We ran HSE06 with spin–orbit coupling on electrons in MgSO4 (Pnma) and found that its Seebeck coefficient at 600 K (doping 1e+18 per cm³) is -495 μV/K, its Seebeck coefficient at 600 K (doping 1e+19 per cm³) is -299 μV/K and its Seebeck coefficient at 600 K (doping 1e+20 per cm³) is -124 μV/K.
We ran HSE06 with spin–orbit coupling on valence-band holes in β-tellurium(VI) oxide and found that its Seebeck coefficient at 600 K (doping 1e+18 per cm³) is 822 μV/K, its Seebeck coefficient at 600 K (doping 1e+19 per cm³) is 624 μV/K, its Seebeck coefficient at 600 K (doping 1e+20 per cm³) is 426 μV/K and its Seebeck coefficient at 600 K (doping 1e+21 per cm³) is 229 μV/K.